DFT results

Task: estimate the DFT-HSE06 result for cubic IrKCs2F6(110) surface (Fm-3m) (film thickness 12.8 Å).
Answer: mean distance to the nearest neighbour 2.262 Å, distance between the film's outermost nuclei 12.10 Å and shortest distance between two atoms 1.983 Å

Q: What does DFT-r2SCAN give for tetragonal TaSiP(100) surface (P4/nmm) (film thickness 6.8 Å)?
A: The mean distance to the nearest neighbour is 2.483 Å, the distance between the film's outermost nuclei is 5.252 Å and the shortest distance between two atoms is 2.431 Å.

Q: What does DFT-r2SCAN give for orthorhombic Ag3AuMg(001) surface (Cmcm) (film thickness 8.1 Å)?
A: The mean distance to the nearest neighbour is 2.824 Å, the distance between the film's outermost nuclei is 6.090 Å and the shortest distance between two atoms is 2.784 Å.

Q: What does DFT-PBEsol give for orthorhombic Al2ZnBa2(010) surface (Immm) (film thickness 6.8 Å)?
A: The mean distance to the nearest neighbour is 2.826 Å, the distance between the film's outermost nuclei is 5.178 Å and the shortest distance between two atoms is 2.544 Å.

Q: What does DFT-PBEsol give for the (010) surface of MnAl2 (Fddd) (9.8 Å film)?
A: The mean distance to the nearest neighbour is 2.510 Å, the distance between the film's outermost nuclei is 9.089 Å and the shortest distance between two atoms is 2.482 Å.

Q: What does DFT-HSE06 give for the (010) surface of Ag2GeS3 (Imm2) (11.6 Å film)?
A: The mean distance to the nearest neighbour is 2.300 Å, the distance between the film's outermost nuclei is 9.755 Å and the shortest distance between two atoms is 2.146 Å.

Q: What does DFT-PBEsol give for orthorhombic Al8Co2Fe(001) surface (Immm) (film thickness 5.3 Å) (remark: not the ground state)?
A: The mean distance to the nearest neighbour is 2.424 Å, the distance between the film's outermost nuclei is 3.905 Å and the shortest distance between two atoms is 2.357 Å.

Task: estimate the DFT-r2SCAN result for tetragonal Au5Pt4(110) surface (I4/mmm) (film thickness 18.1 Å).
Answer: mean distance to the nearest neighbour 2.805 Å, distance between the film's outermost nuclei 16.53 Å and shortest distance between two atoms 2.762 Å